| formula | space group | system | theory | distance from O to its nearest atom (at the core) [Å] | Löwdin charge of O (at the core) [e] | Hirshfeld moment of O (at the core) [μB] | distance of its best site from the core's centre [Å] | excess Voronoi volume of its best site in the clean core [%] |
|---|---|---|---|---|---|---|---|---|
| Ni | #225 | O_i at the pure edge dislocation, b = (1/2)⟨110⟩,, dislocation with b = 1/2⟨110⟩ lying along ⟨112⟩ in the (111) slip plane, defect–image distance 8.7 Å along the line | RPBE | 1.87 | -0.86 | 0.12 | 3.1 | 4.5 |